Calculations on a (130)-oriented surface of Nb<sub>4</sub>S<sub>4</sub>Ta (I4/m) with r²SCAN yield a workfunction of 4.0 eV.
Calculations on a (10-10)-oriented surface of C<sub>2</sub>VW (P6<sub>3</sub>/mmc) with r²SCAN yield a workfunction of 4.5 eV.
Calculations on a (10-12)-oriented surface of As<sub>4</sub>CoMn<sub>3</sub> (P-3m1) with r²SCAN yield a workfunction of 4.4 eV.
Calculations on the (001) surface of Mn2FeN3 (C2/c) with r²SCAN yield a workfunction of 4.3 eV.